Calculated properties

When tetragonal Ga2MnBaGe (P4/mmm) is calculated with DFT-r2SCAN, the atomic volume is 22.1 Å^3/atom. When orthorhombic Co2CaAsN (Cmcm) is calculated with DFT-r2SCAN, the average Ca Bader charge is 1.44 e, the average Co Bader charge is 0.35 e, the average As Bader charge is -0.72 e and the average N Bader charge is -1.42 e. When monoclinic CuGeTeO6 (C2/c) is calculated with DFT-HSE06, the calculated minimum direct band gap is 3.87 eV and the calculated band gap including spin-orbit coupling is 3.81 eV. We ran DFT-r2SCAN on CaMg2Sn2 (I4/mmm) and found that its ħω_p (intraband, unscreened) is 3.27 eV, its lowest principal unscreened plasma frequency is 2.97 eV, its position of the lowest plasmon resonance is 11.98 eV, its solar absorptivity of the opaque material is 51 %, its visible light transmittance of a 10 nm film is 19 % and its hyperbolic bandwidth is 0.00 eV.